DFT results

- PbGeB₂O₆ (space group R3̄, No. 148): DFT (r2SCAN) per-atom electron population of the occupied Ge(4p) states 1.0, barycentre of the filled part of the Ge 4p band referenced to the valence band edge Ev -6.01 eV, per-atom electron population of the occupied B(2p) states 1.0, barycentre of the filled part of the B 2p band referenced to the valence band edge Ev -4.98 eV, per-atom electron population of the occupied O(2p) states 5.0, barycentre of the filled part of the O 2p band referenced to the valence band edge Ev -3.25 eV
- C₂₀H₂₀N₂O₆ (space group P1̄, No. 2): r²SCAN+rVV10 CB effective mass me* at 6° from the a* direction 2.2 mₑ, me* at 5° from b 2.8 mₑ
- Ga₂Zn₂Ba₃ (space group C2/m, No. 12): DFT (r2SCAN) ħω_p (intraband, unscreened) 2.21 eV, minimum unscreened ħω_p over polarizations 1.81 eV, energy of the lowest plasmon mode 9.34 eV, plasmonic figure of merit −ε′/ε″ at 633 nm 0.38, total solar absorptance of an opaque surface 46 %, visible transmittance T_vis at a film thickness of 10 nm 42 %
- Rh₂Zr₇Hf₂ (space group C2/m, No. 12): DFT (r2SCAN) D(EF) 1.20 per eV per atom
- La6As2Te3S (space group C2/m): r²SCAN+rVV10 σ_abs/V for a small spherical nanoparticle in water at λ = 400–700 nm 9.5 μm²/μm³, σ_abs/V for a small spherical nanoparticle in water at λ = 700–1350 nm 21 μm²/μm³
- In₂MgSc₅ (space group Amm2, No. 38): DFT (r2SCAN) D(EF) 0.75 per eV per atom
- PtTeSe (space group P3m1, No. 156): r²SCAN+rVV10 real part ε1 of the complex permittivity for 633 nm light 5.1, imaginary part of the dielectric function at 633 nm 27
- CrFe₂Se₄ (space group P1̄, No. 2): DFT (r2SCAN) bulk modulus B0 56 GPa
- GdN₃O₉ (space group P2₁/c, No. 14): r²SCAN+rVV10 b-axis hole effective mass 12 mₑ, mh* (⊥ ab plane) 15 mₑ, a-axis hole mass mh,a 33 mₑ
- Ti₂Y₂O₅Te₂ (space group I4/mmm, No. 139): r²SCAN+rVV10 avg. Bader charge (Y) 2.00 e, avg. Bader charge (Ti) 2.28 e, avg. Bader charge (O) -1.27 e, avg. Bader charge (Te) -1.10 e
- SmMn7O12 (space group Im-3): hybrid DFT (HSE06) (remark: 4f levels left out) calculated spin-resolved band gap (one channel) 5.11 eV
- SnRh₄Sb (space group Cmcm, No. 63): DFT (r2SCAN) Rh 4d PDOS at EF (states/eV/Rh atom) 0.94, Sn 5s PDOS at EF (states/eV/Sn atom) 0.039, Sn 5p PDOS at EF (states/eV/Sn atom) 0.12, Sb 5s PDOS at EF (states/eV/Sb atom) 0.040, Sb 5p PDOS at EF (states/eV/Sb atom) 0.14
- PbGeS₃ (space group P2₁/c, No. 14): DFT (r2SCAN) band gap Eg neglecting spin-orbit coupling (r2SCAN) 2.15 eV; vs experimental value: band gap = 2.4 eV (monoclinic)
- C₁₆H₁₁N₃O₂ (space group P1̄, No. 2): r²SCAN+rVV10 avg. Bader charge (C) 0.23 e, avg. Bader charge (H) 0.09 e, avg. Bader charge (O) -1.19 e, avg. Bader charge (N) -0.77 e
- ordered MnFeNiGa₀.₅Al₀.₅ (space group P4̄m2, No. 115): DFT (r2SCAN) lightness in the CIE L*a*b* color space 77, CIELAB red-green coordinate a* 1, CIELAB b* (+ yellow, − blue) 0.00, chroma in the CIE L*a*b* colour space 1
- Al₂ZnAu₂ (space group Pmmn, No. 59): DFT (r2SCAN) average volume of gold atoms by Bader partitioning 28.6 Å3, average volume of zinc atoms by Bader partitioning 13.2 Å3, average volume of aluminum atoms by Bader partitioning 7.9 Å3